First-principles data

Task: estimate the PBEsol on HSE06 geometries result for a magnesium–carbon defect pair ($\mathrm{Mg_{Al}}$–$\mathrm{C_{O}}$) in alpha-aluminum(III) oxide (charge 0, spin 1/2, about C1 symmetry, nucleus: O with 4 Al at 1.83 to 1.98 Å, 2.5 Å from the atom with the most spin).
Answer: isotropic ¹⁷O hyperfine coupling a -19.4 MHz, axial ¹⁷O hyperfine coupling b (A∥ = a + 2b) -10.9 MHz, quadrupole coupling eQVzz/h of ¹⁷O 2.30 MHz and net spin on the atom (in its Voronoi cell) 0.066 electrons